DFT results

According to DFT-r2SCAN, Zr2NbGe2 (Immm) has a ρ of 7.41 g cm⁻³, an energy relative to competing phases of 176 meV atom⁻¹, a cohesive energy per atom of 5.79 eV per atom and a DOS at E_F of 0.67 per eV per atom.